Simulation summary

SiGe<sub>3</sub> [P-4m2] by DFT-r2SCAN => Debye characteristic temperature from elastic data 420.2 K
Pd<sub>7</sub>Ga<sub>3</sub> [C2/m], In substituting for Pd (InPd) (site 4 of 4), 14.3% In doping by DFT-PBE => density of states N(E) averaged over approximately E<sub>F</sub> ± 0.4 eV 0.383 states/eV per atom